Computed values

According to r2SCAN, tetragonal CuPdSb2Sr (P4/nmm, tetragonal) has a hyperbolic window width of 0.00 eV and a mean ε2 over 800–2500 nm (interband only, no Drude term) of 34.